Simulation summary

Co(6-1-50) [P63/mmc], unreconstructed, terrace ending in a close pair of planes, vicinal to (10-10), second lowest-energy edge termination in PBEsol, whose least coordinated atom is Co with 5 neighbours; RPBE on rescaled PBEsol geometries (remark: not checked against measurements); surface energy γ: 2.23 J m⁻²; vs observed: Co (Fm-3m): mean surface energy = 1.95 J/m² (solid at melting point)
acid hydrolysis of the Ge–Si bond in the SiGe cluster model GeH3-SiH3 by aqueous H3O⁺, 3 further explicit waters, etchant at 1 mol/L, direct path with no adduct; LC-ωPBE-D3(BJ)/SMD//B3LYP-D4 (remark: this method missed its lab check; the change with temperature is unreliable; ωB97M-V's barriers for Ge and SiGe are far above those from measured etch rates); log10(k_Eyring/s⁻¹) per bond at 80 °C with 1 mol/L etchant: -19.5; log10(k_Eyring/s⁻¹) per bond at 160 °C with 1 mol/L etchant: -15.0
RuAl [Pm-3m], osmium diffusion by exchange with a vacancy, on Al's site, paired with a vacancy of Al; optB86b-vdW on r2SCAN geometries (remark: not checked against measurements; an upper bound; a lower path may be missing; activation energies built on it missed their lab check); barrier to long-range 3D migration: 4.27 eV; energy of the highest solute–vacancy exchange transition state above the lowest-energy solute–vacancy pair: 2.40 eV
ferroelectric orthorhombic (Pca2_1) Hf0.5Zr0.5O2(111) sandwiched between short-circuited Rh(111) electrodes, 6 cation planes thick, ordered alloy, fcc Rh strained to fit the film, abrupt single-domain model, polarization counted from cubic fluorite, with 1/2 O added for each outermost cation at its top interface, polarized toward the top interface; RPBE on r2SCAN+rVV10 geometries (remark: not checked against measurements; includes any change in the interface's reconstruction); uncorrected reaction energy for adding oxygen to the stoichiometric interface from O2 at 0 K: -1.77 eV per O added
ferroelectric orthorhombic (Pca2_1) Hf0.5Zr0.5O2 with 3.12% uncompensated oxygen vacancies (per O site), (001) film at -2% biaxial strain, one quasi-random Hf16Zr16O62 cell; GGA-PBEsol (remark: not checked against measurements); lattice constant a: 5.134 Å; b: 4.935 Å; c-axis lattice parameter: 5.110 Å
monoclinic ZrO2 [P21/c], silver substitutional on zirconium (Ag_Zr), charge -2, spin 1/2, about C1 symmetry, nucleus: O with 2 Zr at 1.99 to 2.08 Å and 1 Ag at 2.07 Å, 2.07 Å from the atom with the most spin; HSE06; ¹⁷O principal hyperfine coupling constant (smallest in magnitude): -39.2 MHz; ¹⁷O principal hyperfine coupling constant (middle by magnitude): -40.1 MHz; largest-magnitude principal value of the ¹⁷O hyperfine tensor: -104 MHz; core spin-polarisation contribution to A_iso(¹⁷O): 17.7 MHz
dissociation of adsorbed MoO2Cl2 into adsorbed MoO2Cl and Cl on I-covered, Si-terminated tetragonal MoSi2(112) (5.6 I nm⁻²), 1.24 nm² cell; optB88-vdW//rev-vdW-DF2 (remark: the same calculation in rev-vdW-DF2 missed its lab check on clean surfaces' barriers; the surface itself rearranges; the layer rearranges into a higher form than its reference, and a lower one may exist; the search may have missed a lower arrangement of the layer; only an estimate, as no saddle converged; further bonds break past the saddle); activation energy from the adsorbed reactant: 0.47 eV; transition-state energy relative to the gas-phase reactant: -1.18 eV; ΔE_a,app (covered − clean), with gas-phase reference states: 1.62 eV
Ru [P63/mmc], ordered alloy with lithium at a site fraction x = 1/16 on the ruthenium sublattice, neutral Ru15Li cell of symmetry P-6m2, in tension along [0001], other stresses relaxed; GGA-PBEsol; true stress σ at a tensile strain of 1%: 4.96 GPa; true stress σ at a tensile strain of 2.5%: 11.8 GPa; true stress σ at a tensile strain of 5%: 21.5 GPa; true stress σ at a tensile strain of 7.5%: 28.5 GPa; true stress σ at a tensile strain of 10%: 31.8 GPa; true stress σ at a tensile strain of 12.5%: 33.4 GPa
a-InGaZnO4 with 6.9 surface OH sites per nm², band of the rock of CH3 bonded to C (mixed with the twist of CH2 bonded to C and Zn; the higher in wavenumber of 2 such; one mode per cell) at the reacting site after the step O-H* + ZnEt2 → O-ZnEt* + C2H6, 1.2 nm² cell; r2SCAN+rVV10 (remark: such values missed their lab check in r2SCAN+rVV10; one small patch, and a learned potential made the glass; noisy force constants; the product may have lower forms); harmonic wavenumber: 1253 cm^-1; harmonic frequency of the deuterated isotopologue (D replacing H): 977 cm^-1
4H-SiC(0001), with one OH on each top Si atom, band of the O-H stretch of weakly hydrogen-bonded OH bonded to Si (3 modes per cell) at the reacting site after the step O-H* + HfCl4 → O-HfCl3* + HCl, 1.0 nm² cell; rev-vdW-DF2 (remark: an idealized termination; the product may have lower forms); mean harmonic wavenumber weighted by IR intensity: 3549 cm^-1
reaction 22 HfSi(s) + Hf(CH3)2Cp2(g) → 11 HfSi2(s) + 12 HfC(s) + 8 H2(g); optB88-vdW//rev-vdW-DF2 (remark: this method missed its lab check, putting depositions too far uphill); ΔE_elec of reaction: -7.39 eV; reaction Gibbs energy at 200 °C with all gaseous species at partial pressures of 1 bar: -13.08 eV; reaction Gibbs energy at 300 °C with all gaseous species at partial pressures of 1 bar: -13.83 eV; reaction Gibbs energy at 400 °C with all gaseous species at partial pressures of 1 bar: -14.63 eV
AlN, hafnium–scandium defect pair (Hf_Al–Sc_Al), charge -1, spin 1, about Cs symmetry, nucleus: N with 2 Al at 1.80 Å, 1 Hf at 2.05 Å and 1 Sc at 2.15 Å, 2.05 Å from the atom with the most spin; HSE06; ¹⁴N Fermi contact hyperfine constant: -1.66 MHz; ¹⁴N anisotropic hyperfine constant b (A∥ = a + 2b): -0.85 MHz; quadrupolar coupling constant C_Q for nitrogen-14: -0.72 MHz; quadrupole asymmetry parameter: 0.64; N↑ − N↓ in the atom's Voronoi cell: 0.097 electrons; net s-electron spin within the atom's projector augmented-wave sphere: -0.001 electrons
a-In-Zn-O (cation ratio In:Zn = 5:1), O atom (bonded to 3 In; 2.92 Å from the defect) at an O vacancy holding one H (charge +1; as H on metal; the missing O was bonded to 2 In and 2 Zn; nearest metals Zn at 1.9 Å, In at 2.2 Å, In at 2.3 Å, Zn at 2.7 Å and In at 3.8 Å); HSE06 on r2SCAN geometries (remark: such values missed their lab check; a learned potential made the glass); ¹⁷O QCC (C_Q): 4.65 MHz
surface-hydroxylated α-Al2O3(0001) with bridge-bonded OH at an areal density of 15.3 nm⁻², band of the symmetric C-H stretch of CH3 bonded to Si (2 modes per cell) at the reacting site before the step O-H* + O-SiMe2(NMe2)* → (O)2SiMe2* + HNMe2 (earlier: SiMe2(NMe2)2 binds at O-H and loses NMe2 as HNMe2), 1.4 nm² cell; rev-vdW-DF2; d_avg of the bonds involved in the stretching mode: 1.103 Å
β-Si3N4(0001) with 6.0 NH2/nm² and 6.0 NH/nm², gain peak (mostly the bend of NH bonded to two Si; the lower in wavenumber of 2 such) in the infrared difference spectrum (after less before, reacting groups only, field normal to the surface, 20 cm-1 line width) of the step N-H* + B2H6 → N-B2H5* + H2, 1.5 nm² cell; r2SCAN+rVV10 (remark: such values missed their lab check in r2SCAN+rVV10; the product may have lower forms); harmonic wavenumber: 1149 cm^-1
a shorted capacitor of polar (Pca21) Hf0.5Zr0.5O2 (001) between NiO2-ended LaNiO3(001) electrodes, 8 cation planes thick, ordered alloy, cubic perovskite LaNiO3 strained to fit the film, abrupt single-domain model, polarization counted from cubic fluorite; RPBE on r2SCAN+rVV10 geometries (remark: not checked against measurements; the electrode is strained by up to 6.2%; an electrode reconstructed; a band edge is near the Fermi level in r2SCAN+rVV10, so carriers may spill into the film); out-of-plane electric field in the film (negative when opposite to the polarization): -0.3 MV/cm
ZnTe, vacancy on the zinc sublattice (V_Zn), net spin 0 μB at charge 0 and 1 μB at charge -1; DD-r2SCAN + one-dimensional multiphonon theory with HSE06 coupling (remark: the spin is unsure; one vibration describes it poorly; from an extrapolated curve; other routes probably dominate; such values missed their lab check badly, and real capture can be far faster); direct MPE hole capture cross section at 300 K (initial charge -1): 2.6e-17 cm²
InP, niobium substitutional on indium (Nb_In), charge +2, atom: In with 4 P at 2.54 to 2.66 Å, 4.2 Å from the defect; PBEsol ΔSCF on r2SCAN geometries (remark: such values missed their lab check, which had only other elements; one k-point can split like atoms by about 0.3 eV); change in indium 3d binding energy from its perfect-crystal value: 0.48 eV
α-quartz SiO2(0001) with a geminal silanol density of 9.7 nm⁻², surface O atom (bonded to H and Si, and to Ti of the adsorbate; donating an H bond to O; 0.1 Å above the adsorbate-free surface's top heavy atom; one of 2 alike) beside intact adsorbed TiF4, coverage 0.70 per nm²; r2SCAN ΔSCF on r2SCAN+rVV10 geometries (remark: its lab check passed, but had no case like this); BE(O 1s) relative to E_vac of the surface prior to adsorption (single-line experimental calibration): 538.80 eV; binding energy offset of the oxygen 1s photoemission peak from the substrate's own peak: 0.79 eV; initial-state contribution to the O 1s core-level shift relative to the substrate peak: 0.48 eV; ΔBE_final(O 1s) vs. substrate peak: 0.31 eV
Au on Si's site near the interface of HfO2/SiO2 on Si0.75Ge0.25(001) strained to Si, 3.0 Å into the Si0.75Ge0.25 from interface 1, the upper (001) face of Si0.75Ge0.25 against SiO2; HISS (remark: one site in one model; one charge is only metastable); +1/0 trap level above the Si0.75Ge0.25 valence band edge: -0.13 eV; -1/-2 trap level above the Si0.75Ge0.25 valence band edge: 1.24 eV
c-[CCCHCHCHCH]* + O* → c-[CCCCHCHCH]* + OH* on Rh(100); RPBE//rev-vdW-DF2; energy barrier measured from the isolated adsorbed reactants: 1.21 eV
GaN, boron–beryllium defect pair (B_Ga–Be_Ga), in its lowest form at each charge; HSE06 (remark: the pair may not be bound; not checked against measurements); trap level E_t − E_v (0/-): 0.93 eV; pressure coefficient of ε(0/-1) − E_V: -25 meV/GPa; pressure coefficient of E_C − ε(0/-1): 63 meV/GPa
ordered Hf0.5Zr0.5O2 [Pc], aluminum–hydrogen defect pair (Al_Hf–H_i), polar orthorhombic phase, Hf and Zr in alternate (001) planes, charge +1, spin 1/2, about C1 symmetry, nucleus: Al with 6 O at 1.86 to 2.14 Å and 1 H at 2.13 Å, part of the defect, 2.14 Å from the atom with the most spin; DD-PBE0 on HSE06 geometries (remark: a lower, rearranged state exists; the isotropic part lacks core polarization); a_iso(²⁷Al): -13.1 MHz; ²⁷Al dipolar hyperfine coupling b (A_∥ = a_iso + 2b): 0.94 MHz
pristine (110) facet of Cu, ordered monolayer of the carboxylic acid C9H18O2 (R-COOH → RCOO* + ½ H2, R = octyl), 5.58 molecules per nm², 1 per cell; optB88-vdW on rev-vdW-DF2 geometries (remark: not checked against measurements; noisy by about 0.05 eV); bare-substrate work function: 4.75 eV
a-In-Zn-O (cation ratio In:Zn = 2:1), O atom (neighbours In at 2.09 Å (which has 6 O), In at 2.14 Å (5 O), In at 2.22 Å (5 O); 2.62 Å from the defect) at interstitial H (charge -1; as H on metal; nearest metals Zn at 1.7 Å, In at 2.0 Å, Zn at 2.5 Å, In at 3.1 Å and In at 3.3 Å); r²SCAN (remark: such values missed their lab check; a learned potential made the glass; usually not the lowest form at this charge; includes a lasting rearrangement of the glass); ¹⁷O QCC (C_Q): 4.17 MHz; η (EFG): 0.24
a-Ga-Zn-O (cation ratio Ga:Zn = 5:1), O atom (bonded to 3 Ga at 1.83 to 1.95 Å) (the 2nd highest in coupling of 3 such), defect-free, quenched sample 4; LAK on r2SCAN geometries (remark: such values missed their lab check; a learned potential made the glass); ¹⁷O QCC (C_Q): 4.96 MHz
fluorinated monoclinic HfO2(001), with 7.6 bridging F per nm², C atom (bonded to 2 H, C and S) of intact adsorbed EtSH, coverage 0.95 per nm²; PBEsol ΔSCF on r2SCAN+rVV10 geometries (remark: not checked against measurements; one of several forms of this termination; the surface is metastable, as it has a lower form); C 1s binding energy shift referenced to C bonded to 2 H, C and S in gaseous ethanethiol: -0.41 eV
gas-phase ligand exchange TiHCpCl2 + SiH4 → TiH2CpCl + SiH3Cl; transition-state theory with Eckart tunneling on r2SCAN-D4//ωB97X-D3(BJ) (remark: not checked against measurements); log10 of the high-pressure-limit rate constant (cm³ molecule⁻¹ s⁻¹) at 100 °C: -26.1; log10 of the high-pressure-limit rate constant (cm³ molecule⁻¹ s⁻¹) at 200 °C: -23.5; log10 of the high-pressure-limit rate constant (cm³ molecule⁻¹ s⁻¹) at 300 °C: -21.8; log10 of the high-pressure-limit rate constant (cm³ molecule⁻¹ s⁻¹) at 400 °C: -20.5
solid Mn2(C8H6)(CO)6 (C8H6 has SMILES C1=CC2=CC=CC2=C1), molecular crystal, space group P-1, 1 formula unit per primitive cell; rev-vdW-DF2 (remark: this method missed its lab check on differences between like compounds; melting and decomposition are ignored; this method overstates metal-organics' vapor pressures, on average over tenfold; this functional's sublimation energies depend on the pseudopotentials); log10 of the vapor pressure in Pa at 25 °C: -3.2; log10 of the vapor pressure in Pa at 75 °C: -0.2; log10 of the vapor pressure in Pa at 125 °C: 2.0; log10 of the vapor pressure in Pa at 175 °C: 3.8; temperature giving 1 Torr saturation vapor pressure over the solid: 400 K
cubic Y2O3 [Ia-3], Hf on Y's site next to interstitial H, charge -1, C1 symmetry, atom: the defect's H, with 4 Y and 6 O as neighbours; r²SCAN; Einstein frequency along the stiffest axis (all other atoms fixed): 1164 cm^-1; middle principal Einstein frequency of the atom with the rest of the lattice held fixed: 1099 cm^-1; single-atom vibrational frequency in the softest direction with all other atoms frozen: 915 cm^-1
amorphous In-Ga-Zn oxide (In:Ga:Zn = 1:4:1), Ga atom (bonded to 5 O; 3.79 Å from the defect) at an O vacancy (charge 0; the missing O was bonded to 3 In and 1 Ga; nearest metals Ga at 1.6 Å, In at 1.8 Å, In at 2.6 Å, In at 2.7 Å and Ga at 3.2 Å); LAK on r2SCAN geometries (remark: such values missed their lab check; a learned potential made the glass); ⁷¹Ga quadrupole coupling constant (C_Q): -12.5 MHz
a Si dangling bond (backed by three C) near the interface of SiO2 on the polar faces of 4H-SiC, 0.8 Å into the 4H-SiC from interface 1, the Si face, (0001), of 4H-SiC against SiO2, total charge 0, reaction: Si• + H2 → Si-H + H; r2SCAN+rVV10 (remark: one path at one site in one model; the same calculation in HSE06 missed its lab check); ΔE_rxn (separated reactants → separated products): 1.00 eV